{"compound": "As1 Bi1 La2", "space_group": "R3̄m", "method": "GGA-PBEsol", "remark": "without LO-TO splitting", "highest Γ-point phonon frequency [cm-1]": 143}
{"compound": "La1 N1 Ni1 Si1 (100)", "space_group": "P4/nmm", "system": "slab thickness = 3.8 Å", "method": "DFT-LDA", "average DOS within approximately ±0.2 eV of the Fermi level [states/eV per atom]": 0.350}
{"compound": "Hf2Zr3N4", "space_group": "P-3m1", "system": "(10-11) surface, 8.2 Å film", "method": "GGA-PBEsol", "specific surface energy [J/m^2]": 2.30}
{"compound": "Ag2 S3 Te1", "space_group": "Cc", "method": "GGA-PBEsol", "formation energy per atom [eV per atom]": -0.04}
{"compound": "GaSn2Sb", "space_group": "I-42d", "system": "Pb substituting for Ga, 1 in 8", "method": "r²SCAN", "length of lattice vector a [angstrom]": 6.421, "c lattice constant [angstrom]": 12.87, "doped-site bond distance d_avg, averaged over the 4 nearest neighbours [angstrom]": 2.895, "volumetric strain based on volume per atom [%]": 2.565}
{"compound": "Y5BSe4", "space_group": "I4/m", "system": "neutral Se-on-B antisite, 40-atom cell", "method": "r²SCAN", "mean outward relaxation of the nearest neighbours around the defect [angstrom]": 0.285, "maximum host-atom displacement [angstrom]": 0.303}
{"compound": "Ga3 In3 S1 Se5", "system": "2D slab", "method": "HSE12", "EA [eV]": 3.79}
{"compound": "barium lanthanum copper sulfide BaLaCuS₃", "space_group": "Cmcm", "method": "GGA-PBEsol", "formation energy per atom [eV per atom]": -1.77}
{"compound": "Ag1 N2 Na1 O4 (100)", "space_group": "Fdd2", "system": "slab thickness = 9.6 Å", "method": "HSE", "theoretical bandgap [eV]": 3.75}
{"compound": "cesium yttrium tin chloride CsYSnCl₆", "space_group": "P312", "system": "(112̄0) facet, slab thickness = 7.2 Å", "method": "GGA-PBEsol", "⟨d_NN⟩ [angstrom]": 2.622, "extent of the slab's atomic coordinates along the surface normal [angstrom]": 6.148, "closest atom–atom distance [angstrom]": 2.464}
{"compound": "Cs1 Rb1 S4 Sb2 (100)", "space_group": "C2", "system": "slab thickness = 7.9 Å", "method": "vdW-DF-C09", "EA [eV]": 1.75}
{"compound": "FeRuCo4Ga8", "space_group": "P4/mmm", "method": "PBEsol+DMFT", "maximum dynamically screened moment of a d shell in the paramagnetic state [μ_B]": 0.433, "largest unscreened (instantaneous) d-shell local moment [μ_B]": 1.771, "quasiparticle mass enhancement factor m*/m_b": 1.490}